Simulation summary

HSE06 hybrid DFT run on tetragonal CaSr8 (I4/mmm), (001) surface, 8.8 Å slab finished: electronic density of states near the Fermi level (within about 0.2 eV) = 1.082 states/eV per atom
HSE06 hybrid DFT run on Pt4YGe, thin (001)-oriented layer, around 14 Å in thickness, indices relative to the ordered structure's axes, outermost Y exchanged for Lu finished: electronic density of states near the Fermi level (within about 0.2 eV) = 0.284 states/eV per atom
r2SCAN meta-GGA run on CeFe2P2 (I4/mmm) finished: electronic density of states near the Fermi level (within about 0.2 eV) = 0.634 states/eV per atom
r²SCAN+SOC run on tetragonal Sn2AgPdLa (P4/nmm), (100) surface, 9.1 Å slab finished: electronic density of states near the Fermi level (within about 0.2 eV) = 0.639 states/eV per atom
MGGAC run on Pd2Ni6N (Fm-3m), (111) surface, 16.9 Å film finished: electronic density of states near the Fermi level (within about 0.2 eV) = 1.233 states/eV per atom
r2SCAN meta-GGA run on cubic ZnAgYLa (F-43m), (110) surface, 15.5 Å slab finished: electronic density of states near the Fermi level (within about 0.2 eV) = 0.842 states/eV per atom
r2SCAN meta-GGA run on La3Pt2Cu4 (C2/m) finished: electronic density of states near the Fermi level (within about 0.2 eV) = 0.630 states/eV per atom
SOGGA run on tetragonal Pt2Ir2La2P3 (I-4m2), (100) surface, 6.1 Å slab finished: electronic density of states near the Fermi level (within about 0.2 eV) = 0.680 states/eV per atom